Computed values

HSE06 ΔSCF on r2SCAN+rVV10 geometries run on clean m-HfO2(001), surface Hf atom (bonded to 4 O, and to F of the adsorbate; 0.9 Å below the adsorbate-free surface's top heavy atom) beside intact adsorbed BF3, coverage 0.95 per nm² (remark: its lab check passed, but had no case like this; the surface is metastable, as it has a lower form; partly dissociated, with a bond stretched by over 18%; its calibration, in a metal, may not carry over; at best metastable, as a reacted form is lower; a bond of the surface opens; less sure for a transition metal in a compound) finished: core-level Hf 4f7/2 binding energy (from the vacuum level of the adsorbate-free surface, calibrated to one measured line) = 22.40 eV
PBEsol on r2SCAN+rVV10 geometries run on freestanding (100)-oriented HfO2 thin film 6 cation layers thick, cut from the ferroelectric orthorhombic Pca2_1 phase, polar axis c, 1×2 cell, bare, doped with 1 Nb for Hf and 1 N for O per 51 Å² cell, dopants in the outermost cation layer (remark: not checked against measurements; the doped film is only metastable) finished: solution energy (taking up monoclinic NbON and giving off monoclinic HfO2) = -0.251 eV per Nb, change on doping in the vacuum-level step (face near the dopants minus far face) = -0.26 eV
rev-vdW-DF2 run on bare Mo(110), band of the C-H stretch of CH bonded to two C and Mo (one mode per cell) at the reacting site after the step RuCp2 → Ru(C5H5)* + C5H5*, 1.1 nm² cell (remark: the product may have lower forms) finished: mean length of the stretching bonds = 1.090 Å
r2SCAN+rVV10 run on clean AlN(000-1) surface with aluminum adatoms in a (2×2) arrangement, reaction B(C2H5)3(g) → B(C2H5)2* + C2H5* (dissociative adsorption; B(C2H5)2 goes to the N rest atom and C2H5 to the Al adatom) at an adatom and the nearest rest atom (bare Al and bare N), 1.00 nm² cell finished: B-N distance at the transition state (a bond that the reaction forms) = 1.62 Å, C-Al distance at the transition state (a bond that the reaction forms) = 2.22 Å, B-C distance at the transition state (a bond that the reaction breaks) = 2.03 Å, lower bound on the transition state's imaginary frequency = 538 cm-1
r2SCAN run on rhombohedral lanthanum aluminum oxide (R-3c, no. 167), interstitial Ca, in the lowest form on its migration path (remark: rough, as the host's stress is far from linear; a rival form or path lies close; not checked against measurements) finished: relaxation volume (charge +2, Fermi level at the valence band top) = 25.2 Å³, relaxation volume (charge +2, Fermi level at the conduction band bottom) = 23.3 Å³
PBEsol run on Hf-substituted perovskite SrZrO3 (2 Hf on Zr sites per 8 formula units), one quasi-random cell, stress-free, space group P21/m, pseudocubic axes a ≤ b ≤ c, single domain at 0 K and fixed strain (remark: not checked against measurements) finished: permittivity between fields of ±1 MV/cm (along a) = 37.3, polarization induced by 1 MV/cm (along a) = 3.22 μC/cm², energy density stored at 1 MV/cm (along a) = 1.61 J/cm³
HSE06 on r2SCAN geometries run on amorphous Ga-Zn-O with Ga:Zn = 1:1, O atom (bonded to 2 Ga and 1 Zn; 3.50 Å from the defect) at an O vacancy with one H 2.2 Å away (charge -1; as H on metal; the missing O was bonded to 1 Ga and 3 Zn; the metals nearest to the vacant site are Zn at 1.5 Å, Zn at 1.9 Å, Zn at 2.1 Å, Ga at 2.3 Å and Ga at 3.4 Å) (remark: such values missed their lab check; a learned potential made the glass; the structure isn't a minimum in HSE06; metals trap two of the electrons) finished: quadrupole coupling C_Q of ¹⁷O = 6.03 MHz
HSE06 run on monoclinic gallia, complex formed by C incorporated on the O sublattice and Fe incorporated on the Ga sublattice, charge +1, spin 2, on the Ga site with 6 O at a mean 2.00 Å and the O site with 3 Ga at a mean 1.87 Å, about Cs symmetry, nucleus: C with 1 O at 1.44 Å, 2 Ga at 1.99 Å and 1 Fe at 2.09 Å, part of the defect, 2.09 Å from the atom with the most spin (remark: may be spin-contaminated) finished: principal ¹³C hyperfine value (smallest in size) = -0.85 MHz, principal ¹³C hyperfine value (middle in size) = -1.61 MHz, principal ¹³C hyperfine value (largest in size) = -30.4 MHz, core-polarization part of the isotropic ¹³C hyperfine coupling = 12.1 MHz
rev-vdW-DF2//r2SCAN+rVV10 run on Si0.5Ge0.5(100)(2×1) with two H per dimer (one on each atom), etch step (*Ge)(*Si)(*SiH)GeH + H2O2(g) → (*Ge)(*Si)GeH(OH) + *SiH(OH) (H2O2 breaking the Ge-Si dimer bond), at the Ge that starts bonded to H at 1.54, Si at 2.40, Si at 2.46 and Ge at 2.44 Å, whose 2.46 Å bond breaks, 1.22 nm² cell (remark: not checked against measurements; one random arrangement of the alloy) finished: reaction energy (from the separated reactants to the product) = -4.41 eV
optB86b-vdW on r2SCAN geometries run on MoP (molybdenum monophosphide) (P-6m2, no. 187), vacancy-mediated migration of Si, on P's site, paired with a vacancy of P (remark: not checked against measurements; activation energies built on it missed their lab check) finished: migration barrier (within the (001) plane) = 1.92 eV, upper bound on the migration barrier (in all three dimensions) = 4.27 eV, top of the highest hop in which the guest moves (above the lowest guest-vacancy pair) = 1.55 eV
DD-r2SCAN run on zinc-blende gallium monoarsenide (F-43m, no. 216), complex formed by Zn incorporated on the Ga sublattice and a Ga monovacancy, net spin 1 μB at charge -1 and 0 μB at charge -2 (remark: the same atoms are lower as another defect; the spin is unsure; the pair isn't bound at some charges; such values missed their lab check) finished: vertical emission energy if radiative (electron capture at charge -1) = 0.59 eV, vertical photoionization energy (hole release from charge -1) = 0.76 eV
PBEsol on r2SCAN geometries run on Mo2N (I41/amd), Ca on Mo's site (remark: not checked against measurements; the host's order may not be its lowest; the perfect host can distort, which makes this less sure; may not be converged with the cell's size) finished: solution energy (against bulk Ca and bulk Mo) = -0.24 eV
r2SCAN+rVV10 run on clean Cu2O(111) surface, surface O atom (bonded to 3 Cu, and to Si of the adsorbate; level with the adsorbate-free surface's top heavy atom) beside reacted SiH2Cl2 (split into ClH2Si (on Cu and O) and Cl (on Cu)), coverage 0.81 per nm² (remark: another termination may be more stable; the surface is metastable, as it has a lower form; includes a rearrangement of the slab; other products may be lower) finished: shortest bond length O-Cu = 1.89 Å, longest bond length O-Cu = 2.03 Å, bond length O-Si (to the adsorbate) = 1.64 Å
PBEsol run on H at the Σ13 (510)[001] symmetric tilt grain boundary in fcc Cu, 1.02 solute atoms per nm² (remark: the same calculation in r2SCAN missed its lab check) finished: segregation energy from its most stable site in bulk Cu (negative if bound) (most stable site) = -0.28 eV
harmonic transition-state theory on rev-vdW-DF2 run on the reaction CH3CH2I* → CH2CH2I* + H* on Ru(0001) precovered with 1.3 dmbd per nm², 1.59 nm² cell, dmbd: 2,3-dimethylbutadiene (remark: this method missed its lab check on clean surfaces' barriers; any barrier to entering the layer is left out; may be too fast, as any rise to the separated fragments isn't counted; a reactant or product has no intact minimum; further bonds break past the saddle) finished: log10 of the reaction probability per collision from the gas (300 °C, if the layer doesn't block it) = 0.0
TASK on r2SCAN+rVV10 geometries run on short-circuited NbN(111)/Pca2_1-HfO2(001)/NbN(111) heterostructure with each electrode terminated by its Nb plane, 8 cation planes thick, rock-salt NbN strained to fit the film, abrupt single-domain model, polarization counted from cubic fluorite (remark: not checked against measurements) finished: out-of-plane electric field in the film (negative if it opposes the polarization) = 5.1 MV/cm
HSE06 run on H interstitial in amorphous InGaZnO4, 168-atom sample no. 5, Fermi level at the conduction band minimum, against ½H2 (remark: a learned potential made the glass; the activation energy is too high, to judge by measurements) finished: lowest formation energy plus long-range migration barrier (charge +1) = 0.22 eV
HSE06 run on zircon-type hafnium(IV) silicate, B incorporated on the Si sublattice, net spin 1 μB at charge 0 and 0 μB at charge -1 (remark: such values missed their lab check) finished: relaxation energy (charge 0, from the geometry of charge -1) = 0.97 eV, Huang Rhys factor (charge 0, from the geometry of charge -1) = 27, effective phonon energy (charge 0, along the 0/-1 configuration coordinate) = 28 meV, relaxation energy (charge -1, from the geometry of charge 0) = 1.49 eV, Huang Rhys factor (charge -1, from the geometry of charge 0) = 39, effective phonon energy (charge -1, along the 0/-1 configuration coordinate) = 33 meV
DD-PBE0 on HSE06 geometries run on zinc-blende gallium monophosphide, complex formed by Zn incorporated on the Ga sublattice and interstitial H, charge -1, spin 1/2, about Cs symmetry, nucleus: Ga with 4 P at 2.34 to 2.37 Å and 1 H at 2.54 Å, 3.85 Å from the atom with the most spin, mean of 2 alike (remark: this charge is never the stable one) finished: net spin on the atom (in its Voronoi cell) = 0.019 electrons
rev-vdW-DF2//r2SCAN+rVV10 run on CoCp(CO)2 adsorbed on a free monolayer of MoS2, with one top S in 16 missing, coverage 0.72 per nm², intact (remark: not checked against measurements; at best metastable, as a reacted form is lower in r2SCAN+rVV10) finished: adsorption energy (negative if bound) = -0.56 eV
transition-state theory on RPBE//r2SCAN+rVV10 run on (0001) surface of β-Si3N4 covered with NH2 (6.0 nm⁻²) and NH (6.0 nm⁻²), reaction N-ZrCl2(NH2)* + NH3 → N-ZrCl(NH2)2* + HCl (co-reactant's ligand exchange; following N-H* + ZrCl4 → N-ZrCl3* + HCl and then N-ZrCl3* + NH3 → N-ZrCl2(NH2)* + HCl; the grafted Zr is bonded to one N and three NH2 of the surface), 1.50 nm² cell (remark: r2SCAN+rVV10 missed its lab check on barriers; the products lie above the transition state) finished: log10 of the rate of crossing the barrier in s⁻¹ (from the gas at 1 Torr, per free site, 100 °C) = -13.3, log10 of the rate of crossing the barrier in s⁻¹ (from the gas at 1 Torr, per free site, 200 °C) = -10.1, log10 of the rate of crossing the barrier in s⁻¹ (from the gas at 1 Torr, per free site, 300 °C) = -8.0, log10 of the rate of crossing the barrier in s⁻¹ (from the gas at 1 Torr, per free site, 400 °C) = -6.6, log10 of the rate constant of crossing the barrier in s⁻¹ (from the adsorbed state, 100 °C) = -6.4, log10 of the rate constant of crossing the barrier in s⁻¹ (from the adsorbed state, 200 °C) = -2.7
rev-vdW-DF2 run on atomic Cl adsorbed on Si-terminated NbSi2(10-12) precovered with 5.2 Cl per nm², 1.53 nm² cell (remark: this method missed its lab check on clean surfaces) finished: adsorption energy (negative if bound) = -3.47 eV, change in adsorption energy from the clean surface (positive if weaker) = 0.26 eV
HSE06-D3(BJ)//r2SCAN+rVV10 run on otherwise hydrogen-terminated Si(001) 2x1 surface, reaction GeH3CH3(g) → GeH2CH3* + H* (dissociative adsorption) at neighbouring atoms of two dimers in one row (bare Si and bare Si), 2.36 nm² cell (remark: r2SCAN+rVV10 missed its lab check on barriers) finished: activation barrier (from the adsorbed state) = 0.11 eV, transition-state energy (relative to the separated reactants) = -0.37 eV, reverse barrier = 2.39 eV
PBEsol run on a-SiO2 with 4.1 surface OH sites per nm², band of the torsion of OH bonded to Si (mixed with the motion of the slab's own bonds; skeletal bend at Si bonded to four O; one mode per cell) at the reacting site after the step O-H* + SiMe3(NEt2) → O-SiMe2(NEt2)* + CH4, 1.5 nm² cell (remark: not checked against measurements; one small patch, and a learned potential made the glass; the product may have lower forms; less sure, as it couples to atoms that were held; rough, from few k-points) finished: infrared intensity (per cell, summed over both in-plane directions) = 280 km/mol
LDA run on bilayer of SnSSe (Se-Sn-S from the bottom) on ZrSe2 in AbC BaC stacking, sites lettered from the bottom, anions in capitals, strained to a common lattice (remark: not checked against measurements; rough, as the gap is nearly or fully closed) finished: energy relative to AbC AcB stacking = 30.05 meV per unit cell, interlayer spacing between the facing atomic planes = 2.972 Å, electrostatic potential step (vacuum above minus below) = -350.8 mV, interlayer shear mode of rigid layers = 11.3 cm-1, interlayer breathing mode of rigid layers = 32.3 cm-1
r2SCAN run on AlOs (Pm-3m, no. 221), free-standing 1.95 nm thick (100) film, 13 atomic layers, both faces Al-terminated, 300 K, current along [010], by projection on atomic spheres finished: share of the ballistic conductance (layer 7 from the top, Al) = 0.5 %
r2SCAN run on nitrogen dangling bond with three Ga neighbours plus an added F atom, near the interface of Si3N4 grown on the polar faces of GaN, 1.0 Å into the GaN from interface 2, the N face, (000-1), of GaN against Si3N4 (remark: one site in one model; the site was built around H, so may be tight; a lower structure may be missing; the passivant doesn't stay bonded at the defect; the defect moves or rebonds away from this site; its depth differs with its charge; not checked against measurements) finished: passivation reaction energy (negative if exothermic) exchanging atoms with F2 molecules (Fermi level at mid-gap of GaN) = -2.54 eV, passivation reaction energy (negative if exothermic) from HF, releasing 1/2 H2 (Fermi level at mid-gap of GaN) = 0.28 eV
PBEsol ΔSCF on r2SCAN geometries run on α-aluminium oxide (R-3c, no. 167), complex formed by Si incorporated on the Al sublattice and Zr incorporated on the Al sublattice, charge -2, atom: Al with 3 O at 1.79 Å, 2.4 Å from the defect (remark: such values missed their lab check, which had only other elements) finished: core-level Al 2p binding-energy shift (relative to the perfect crystal) = -1.58 eV
r2SCAN+rVV10 run on one Ta atom on a free-standing 1H-MoSe2 monolayer with an Se tetravacancy, two adjacent sites vacant in both the top and bottom faces, at its deepest site (remark: at its deepest site the atom has taken the place of one Mo, which it pushed off) finished: distance from the sheet's mid-plane = 0.14 Å, Bader charge of Ta = 1.31 e, Hirshfeld moment of Ta = 0.11 μB, net spin moment = 1 μB, shortest Ta-Se distance = 2.51 Å, shortest Ta-Mo distance = 2.54 Å
LAK + Landauer transport run on Zn substituting for Ti at the (131) twin boundary in C54 TiSi2, 1.37 solute atoms per nm², with a the shortest axis and c the longest (remark: the same calculation in r2SCAN missed its lab check on pure metals' clean boundaries; may not be converged) finished: specific resistance added to the clean boundary's = 0.13 fΩ m², specific resistance = 2.04 fΩ m², mean electron reflection probability = 56.1 %, Landauer conductance per area = 0.2755 ×10¹⁵ S/m²
r2SCAN with semicore states run on amorphous In-Ga oxide (In:Ga = 1:1), Ga atom (bonded to 5 O at 1.84 to 2.24 Å), defect-free, quenched sample 5 (remark: such values missed their lab check; a learned potential made the glass) finished: quadrupole coupling C_Q of ⁷¹Ga = -18.0 MHz
rev-vdW-DF2 run on Al(CH3)2Cl adsorbed on Al-terminated NiAl(100) finished: shortest bond from adsorbate Al to surface Al = 2.51 Å, shortest bond from adsorbate C to surface Al = 2.11 Å, shortest bond from adsorbate Cl to surface Al = 2.36 Å, longest Al-C bond length within the adsorbate = 2.29 Å, Al-Cl bond length within the adsorbate = 2.40 Å